DFT results

| Crystal | Symmetry | Method | Elastic shear modulus [GPa] | Modulus of elasticity [GPa] |
|---|---|---|---|---|
| Cs2AgF4 | Cmce | DFT (r2SCAN) | 12 | 31 |